Calculated properties

monoclinic Na₂TiO₃ (space group P2₁/c, monoclinic), gap: G0W0
functional: the Bethe-Salpeter equation (on r2SCAN's bands)
BSE binding energy of the lowest singlet exciton: 1.980 eV
energy of the first bright exciton relative to the lowest singlet exciton: 0.000 meV
energy of the first non-dark singlet exciton relative to the lowest singlet: 0.000 meV
total oscillator strength per unit volume of the lowest-energy bright exciton: 0.11 per nm³
oscillator strength f of the lowest-energy bright exciton, maximized over light polarization: 0.3 per nm³
singlet–triplet exchange splitting of the lowest exciton: 59.6 meV

tetragonal K₂MgBr₄ (space group I4/mmm, tetragonal)
functional: the Bethe-Salpeter equation (on r2SCAN's bands)
BSE binding energy of the lowest singlet exciton: 0.773 eV
energy of the first bright exciton relative to the lowest singlet exciton: 0.000 meV
energy of the first non-dark singlet exciton relative to the lowest singlet: 0.000 meV
total oscillator strength per unit volume of the lowest-energy bright exciton: 3.39 per nm³
oscillator strength f of the lowest-energy bright exciton, maximized over light polarization: 5.1 per nm³
singlet–triplet exchange splitting of the lowest exciton: 139.0 meV

tetragonal Li₂MgH₄ (space group I4/mmm, tetragonal)
functional: the Bethe-Salpeter equation (on r2SCAN's bands)
BSE binding energy of the lowest singlet exciton: 0.727 eV
energy of the first non-dark singlet exciton relative to the lowest singlet: 3 meV

KC2N3 (space group P2/c)
functional: the Bethe-Salpeter equation (on r2SCAN's bands)
BSE binding energy of the lowest singlet exciton: 1.598 eV
energy of the first bright exciton relative to the lowest singlet exciton: 0.000 meV
total oscillator strength per unit volume of the lowest-energy bright exciton: 6.68 per nm³
oscillator strength f of the lowest-energy bright exciton, maximized over light polarization: 20.0 per nm³
singlet–triplet exchange splitting of the lowest exciton: 741.9 meV

orthorhombic phosphorus oxynitride (PON) (space group P2₁2₁2₁, orthorhombic)
functional: the Bethe-Salpeter equation (on r2SCAN's bands)
BSE binding energy of the lowest singlet exciton: 0.971 eV
energy of the first bright exciton relative to the lowest singlet exciton: 203 meV
total oscillator strength per unit volume of the lowest-energy bright exciton: 3.97 per nm³
oscillator strength f of the lowest-energy bright exciton, maximized over light polarization: 11.9 per nm³
singlet–triplet exchange splitting of the lowest exciton: 84.2 meV

orthorhombic Nb₂NF₇ (space group Ima2, orthorhombic)
functional: the Bethe-Salpeter equation (on r2SCAN's bands)
BSE binding energy of the lowest singlet exciton: 1.251 eV
energy of the first bright exciton relative to the lowest singlet exciton: 140 meV
energy of the first non-dark singlet exciton relative to the lowest singlet: 140 meV
total oscillator strength per unit volume of the lowest-energy bright exciton: 1.10 per nm³
oscillator strength f of the lowest-energy bright exciton, maximized over light polarization: 3.3 per nm³
singlet–triplet exchange splitting of the lowest exciton: 77.0 meV

orthorhombic SrMgH₂F₂ (space group Cmc2₁, orthorhombic)
functional: the Bethe-Salpeter equation (on r2SCAN's bands)
BSE binding energy of the lowest singlet exciton: 0.876 eV
energy of the first bright exciton relative to the lowest singlet exciton: 770 meV
energy of the first non-dark singlet exciton relative to the lowest singlet: 0.000 meV
singlet–triplet exchange splitting of the lowest exciton: 276.0 meV

monoclinic HgBeCl₃ (space group C2/m, monoclinic)
functional: the Bethe-Salpeter equation (on r2SCAN's bands)
BSE binding energy of the lowest singlet exciton: 1.066 eV
energy of the first bright exciton relative to the lowest singlet exciton: 0.000 meV
energy of the first non-dark singlet exciton relative to the lowest singlet: 0.000 meV
total oscillator strength per unit volume of the lowest-energy bright exciton: 4.06 per nm³
oscillator strength f of the lowest-energy bright exciton, maximized over light polarization: 12.2 per nm³
singlet–triplet exchange splitting of the lowest exciton: 550.0 meV

demicheleite-(Cl) (bismuth sulfide chloride) (space group Pnma, orthorhombic)
functional: the Bethe-Salpeter equation (on r2SCAN's bands)
BSE binding energy of the lowest singlet exciton: 0.200 eV
singlet–triplet exchange splitting of the lowest exciton: 38.8 meV

monoclinic potassium amide (KNH₂) (space group P2₁/m, monoclinic)
functional: the Bethe-Salpeter equation (on r2SCAN's bands)
BSE binding energy of the lowest singlet exciton: 0.961 eV
energy of the first bright exciton relative to the lowest singlet exciton: 0.000 meV
energy of the first non-dark singlet exciton relative to the lowest singlet: 0.000 meV
total oscillator strength per unit volume of the lowest-energy bright exciton: 1.39 per nm³
oscillator strength f of the lowest-energy bright exciton, maximized over light polarization: 4.2 per nm³
singlet–triplet exchange splitting of the lowest exciton: 253.3 meV

rhombohedral AlGeS₃ (space group R3̄, rhombohedral)
functional: the Bethe-Salpeter equation (on r2SCAN's bands)
BSE binding energy of the lowest singlet exciton: 0.458 eV
singlet–triplet exchange splitting of the lowest exciton: 190.6 meV

Na2InBr3 (space group Immm)
functional: the Bethe-Salpeter equation (on r2SCAN's bands)
BSE binding energy of the lowest singlet exciton: 0.545 eV
energy of the first bright exciton relative to the lowest singlet exciton: 0.000 meV
energy of the first non-dark singlet exciton relative to the lowest singlet: 0.000 meV
total oscillator strength per unit volume of the lowest-energy bright exciton: 0.60 per nm³
oscillator strength f of the lowest-energy bright exciton, maximized over light polarization: 1.8 per nm³
singlet–triplet exchange splitting of the lowest exciton: 509.9 meV

orthorhombic ZrGe₂TeF₆ (space group Amm2, orthorhombic)
functional: the Bethe-Salpeter equation (on r2SCAN's bands)
BSE binding energy of the lowest singlet exciton: 0.496 eV
singlet–triplet exchange splitting of the lowest exciton: 174.1 meV

monoclinic (NO₂)PF₆ (space group C2/m, monoclinic)
functional: the Bethe-Salpeter equation (on r2SCAN's bands)
BSE binding energy of the lowest singlet exciton: 3.317 eV
energy of the first bright exciton relative to the lowest singlet exciton: 1046 meV
total oscillator strength per unit volume of the lowest-energy bright exciton: 0.19 per nm³
oscillator strength f of the lowest-energy bright exciton, maximized over light polarization: 0.6 per nm³
singlet–triplet exchange splitting of the lowest exciton: 1453.0 meV

cubic potassium hydride (KH) (space group Fm3̄m, cubic)
functional: the Bethe-Salpeter equation (on r2SCAN's bands)
BSE binding energy of the lowest singlet exciton: 1.063 eV
energy of the first bright exciton relative to the lowest singlet exciton: 0.000 meV
total oscillator strength per unit volume of the lowest-energy bright exciton: 12.11 per nm³
oscillator strength f of the lowest-energy bright exciton, maximized over light polarization: 12.1 per nm³
singlet–triplet exchange splitting of the lowest exciton: 439.2 meV

vacancy-ordered double perovskite thallium zirconium chloride
functional: the Bethe-Salpeter equation (on r2SCAN's bands)
BSE binding energy of the lowest singlet exciton: 1.217 eV
energy of the first bright exciton relative to the lowest singlet exciton: 300 meV
total oscillator strength per unit volume of the lowest-energy bright exciton: 1.90 per nm³
singlet–triplet exchange splitting of the lowest exciton: 189.3 meV

orthorhombic rubidium tribromide (RbBr₃) (space group Pnnm, orthorhombic), gap: G0W0
functional: the Bethe-Salpeter equation (on r2SCAN's bands)
BSE binding energy of the lowest singlet exciton: 2.343 eV
energy of the first bright exciton relative to the lowest singlet exciton: 1697 meV
energy of the first non-dark singlet exciton relative to the lowest singlet: 835 meV
singlet–triplet exchange splitting of the lowest exciton: 559.4 meV

cubic Rb₂NiCl₆ (space group Fm3̄m, cubic)
functional: the Bethe-Salpeter equation (on r2SCAN's bands)
BSE binding energy of the lowest singlet exciton: 0.911 eV
energy of the first bright exciton relative to the lowest singlet exciton: 864 meV
singlet–triplet exchange splitting of the lowest exciton: 286.6 meV

rhombohedral RbKH₂ (space group R3̄m, rhombohedral)
functional: the Bethe-Salpeter equation (on r2SCAN's bands)
BSE binding energy of the lowest singlet exciton: 0.940 eV
energy of the first bright exciton relative to the lowest singlet exciton: 0.000 meV
energy of the first non-dark singlet exciton relative to the lowest singlet: 0.000 meV
singlet–triplet exchange splitting of the lowest exciton: 382.6 meV

orthorhombic titanium oxydibromide (TiOBr₂) (space group Imm2, orthorhombic)
functional: the Bethe-Salpeter equation (on r2SCAN's bands)
BSE binding energy of the lowest singlet exciton: 0.712 eV
energy of the first bright exciton relative to the lowest singlet exciton: 365 meV
total oscillator strength per unit volume of the lowest-energy bright exciton: 0.57 per nm³
oscillator strength f of the lowest-energy bright exciton, maximized over light polarization: 1.7 per nm³
singlet–triplet exchange splitting of the lowest exciton: 38.8 meV

trigonal Sr₂SF₂ (space group P3̄m1, trigonal)
functional: the Bethe-Salpeter equation (on r2SCAN's bands)
BSE binding energy of the lowest singlet exciton: 0.751 eV
energy of the first bright exciton relative to the lowest singlet exciton: 314 meV
total oscillator strength per unit volume of the lowest-energy bright exciton: 1.57 per nm³
singlet–triplet exchange splitting of the lowest exciton: 176.9 meV

CsNb3O8 (space group Cmcm)
functional: the Bethe-Salpeter equation (on r2SCAN's bands)
BSE binding energy of the lowest singlet exciton: 0.934 eV
energy of the first bright exciton relative to the lowest singlet exciton: 328 meV
energy of the first non-dark singlet exciton relative to the lowest singlet: 194 meV
total oscillator strength per unit volume of the lowest-energy bright exciton: 1.33 per nm³
oscillator strength f of the lowest-energy bright exciton, maximized over light polarization: 4.0 per nm³
singlet–triplet exchange splitting of the lowest exciton: 31.5 meV

cubic Tl₂TiCl₆ (space group Fm3̄m, cubic)
functional: the Bethe-Salpeter equation (on r2SCAN's bands)
BSE binding energy of the lowest singlet exciton: 1.110 eV
energy of the first bright exciton relative to the lowest singlet exciton: 302 meV
total oscillator strength per unit volume of the lowest-energy bright exciton: 1.28 per nm³
singlet–triplet exchange splitting of the lowest exciton: 158.7 meV

CsTaB2O6 (space group Pmn21), gap: G0W0
functional: the Bethe-Salpeter equation (on r2SCAN's bands)
BSE binding energy of the lowest singlet exciton: 0.951 eV
energy of the first bright exciton relative to the lowest singlet exciton: 200 meV
energy of the first non-dark singlet exciton relative to the lowest singlet: 23 meV
total oscillator strength per unit volume of the lowest-energy bright exciton: 0.32 per nm³
oscillator strength f of the lowest-energy bright exciton, maximized over light polarization: 1.0 per nm³
singlet–triplet exchange splitting of the lowest exciton: 236.4 meV

tetragonal yttrium niobate (space group I4₁/a, tetragonal), gap: G0W0
functional: the Bethe-Salpeter equation (on r2SCAN's bands)
BSE binding energy of the lowest singlet exciton: 1.146 eV
energy of the first non-dark singlet exciton relative to the lowest singlet: 89 meV
singlet–triplet exchange splitting of the lowest exciton: 149.4 meV

LiInS2 (space group Cmmm)
functional: the Bethe-Salpeter equation (on r2SCAN's bands)
BSE binding energy of the lowest singlet exciton: 0.195 eV
energy of the first non-dark singlet exciton relative to the lowest singlet: 0.000 meV

orthorhombic K₂S₂O₃ (space group Pnma, orthorhombic), gap: G0W0
functional: the Bethe-Salpeter equation (on r2SCAN's bands)
BSE binding energy of the lowest singlet exciton: 2.331 eV
energy of the first non-dark singlet exciton relative to the lowest singlet: 1 meV
singlet–triplet exchange splitting of the lowest exciton: 810.7 meV

monoclinic molybdenum oxide tetrafluoride (MoOF₄) (space group P2₁, monoclinic)
functional: the Bethe-Salpeter equation (on r2SCAN's bands)
BSE binding energy of the lowest singlet exciton: 3.853 eV
energy of the first bright exciton relative to the lowest singlet exciton: 1620 meV
energy of the first non-dark singlet exciton relative to the lowest singlet: 0.000 meV
singlet–triplet exchange splitting of the lowest exciton: 159.2 meV

trigonal CHPO (space group P3m1, trigonal)
functional: the Bethe-Salpeter equation (on r2SCAN's bands)
BSE binding energy of the lowest singlet exciton: 0.598 eV
total oscillator strength per unit volume of the lowest-energy bright exciton: 2.38 per nm³
singlet–triplet exchange splitting of the lowest exciton: 49.4 meV

tetragonal CsInO₂ (space group I4̄2d, tetragonal)
functional: the Bethe-Salpeter equation (on r2SCAN's bands)
BSE binding energy of the lowest singlet exciton: 0.416 eV
energy of the first bright exciton relative to the lowest singlet exciton: 0.000 meV
total oscillator strength per unit volume of the lowest-energy bright exciton: 0.87 per nm³
singlet–triplet exchange splitting of the lowest exciton: 105.6 meV

K4OBr2 (space group C2/m)
functional: the Bethe-Salpeter equation (on r2SCAN's bands)
BSE binding energy of the lowest singlet exciton: 0.798 eV
energy of the first bright exciton relative to the lowest singlet exciton: 0.000 meV
total oscillator strength per unit volume of the lowest-energy bright exciton: 0.21 per nm³
oscillator strength f of the lowest-energy bright exciton, maximized over light polarization: 0.6 per nm³
singlet–triplet exchange splitting of the lowest exciton: 62.8 meV

tetragonal sodium tetrathiotantalate (Na₃TaS₄) (space group P4̄2₁c, tetragonal)
functional: the Bethe-Salpeter equation (on r2SCAN's bands)
BSE binding energy of the lowest singlet exciton: 0.660 eV
energy of the first bright exciton relative to the lowest singlet exciton: 84 meV
energy of the first non-dark singlet exciton relative to the lowest singlet: 84 meV
total oscillator strength per unit volume of the lowest-energy bright exciton: 0.24 per nm³
oscillator strength f of the lowest-energy bright exciton, maximized over light polarization: 0.4 per nm³
singlet–triplet exchange splitting of the lowest exciton: 125.1 meV